Computed values

Task: estimate the harmonic transition-state theory on optB88-vdW//rev-vdW-DF2 result for the reaction SiClF3* → SiF3* + Cl* on Si/Ti-terminated Ti5Si3(0001) (remark: the same calculation in rev-vdW-DF2 missed its lab check on barriers; the program warned about an electronic state).
Answer: log10 of the forward rate constant in s⁻¹ (200 °C) 8.7, log10 of the forward rate constant in s⁻¹ (300 °C) 9.5, log10 of the forward rate constant in s⁻¹ (400 °C) 10.1, log10 of the backward rate constant in s⁻¹ (300 °C, per site at unit coverages) -6.6 and log10 of the reaction probability per collision from the gas (300 °C) 0.0

Q: What does PW6B95-D3(BJ)//ωB97X-D3(BJ) give for the reactant complex of the gas-phase ligand exchange NiHCl + BH3 → NiH2 + BH2Cl (triplet) (remark: not checked against measurements)?
A: The enthalpy at 298 K relative to the separated reactants is -224.3 kJ/mol.